{"formula": "MgY2Te4", "sg": "No. 187", "xc": "r2SCAN meta-GGA", "theoretical Eg [eV]": 1.33}
{"formula": "BN", "case": "sheet", "xc": "HSEsol", "theoretical Eg [eV]": 5.77}
{"formula": "W3MoSe8", "sg": "No. 25", "xc": "GLLB-SC", "theoretical Eg [eV]": 1.27}
{"formula": "tetragonal HfO2", "xc": "GW (G₀W₀@PBE)", "theoretical Eg [eV]": 6.12, "experiment": "HfO2 (phase not stated): band gap 5.9 eV"}